First-principles data

formula  functional  interlayer binding energy [meV/Å^2]  separation between the two sheets [Å]  interface dipole (ID) [eV]
GeBi2Te4 on HfS2  r2SCAN+rVV10  14.0  3.48  -0.147